Computed values

According to HSE, tetragonal CaMg$_{14}$TiO$_{16}$ (P4/mmm) has a size of the largest magnetic moment inside any titanium atomic sphere of 1.31 Bohr magnetons. At the HSE level, triclinic Cs$_2$Hg$_2$F$_7$ (P$\bar{1}$) shows a size of the largest magnetic moment inside any fluorine atomic sphere of 0.24 Bohr magnetons and a size of the largest magnetic moment inside any mercury atomic sphere of 0.17 Bohr magnetons. According to HSE, triclinic Bi$_{25}$O$_{38}$ (P1) has a size of the largest magnetic moment inside any oxygen atomic sphere of 0.28 Bohr magnetons. According to HSE, trigonal RbMnRhCl$_6$ (P312) has a size of the largest magnetic moment inside any manganese atomic sphere of 4.49 Bohr magnetons. At the HSE level, monoclinic CaLaNiFeO$_6$ (Pc) shows a size of the largest magnetic moment inside any iron atomic sphere of 3.14 Bohr magnetons and a size of the largest magnetic moment inside any nickel atomic sphere of 1.50 Bohr magnetons. At the HSE level, orthorhombic YbAcS$_3$ (Cmcm) shows a size of the largest magnetic moment inside any ytterbium atomic sphere of 0.97 Bohr magnetons. According to HSE, rhombohedral MgNi$_3$F$_8$ (R$\bar{3}$m) has a size of the largest magnetic moment inside any nickel atomic sphere of 1.76 Bohr magnetons. According to HSE, trigonal Ag$_2$MnF$_8$ (P$\bar{3}$m1) has a size of the largest magnetic moment inside any manganese atomic sphere of 2.52 Bohr magnetons and a size of the largest magnetic moment inside any silver atomic sphere of 0.57 Bohr magnetons. According to HSE, monoclinic La$_3$Al$_2$VO$_9$ (C2/m) has a size of the largest magnetic moment inside any vanadium atomic sphere of 1.46 Bohr magnetons. According to HSE, cubic barium magnesium rhenium oxide (Fm$\bar{3}$m) has a size of the largest magnetic moment inside any rhenium atomic sphere of 0.45 Bohr magnetons. At the HSE level, monoclinic Cs$_8$Ni$_3$O$_8$ (C2/m) shows a size of the largest magnetic moment inside any nickel atomic sphere of 1.79 Bohr magnetons and a size of the largest magnetic moment inside any oxygen atomic sphere of 0.39 Bohr magnetons. At the HSE level, PbMnPuO5 (C2/c) shows a size of the largest magnetic moment inside any manganese atomic sphere of 3.90 Bohr magnetons, a size of the largest magnetic moment inside any plutonium atomic sphere of 2.32 Bohr magnetons and a size of the largest magnetic moment inside any oxygen atomic sphere of 0.15 Bohr magnetons.